Σ17 [1$\bar{1}$0] symmetric tilt grain boundary on the (334) plane of diamond-type Si; r²SCAN (remark: from thin grains and few k-points, so it can be tenths of an eV off; may depend on the cell's size); E$_{HO}$ − E$_{VBM}$(bulk) -0.03 eV; lowest unoccupied state energy referenced to the bulk conduction-band minimum -0.01 eV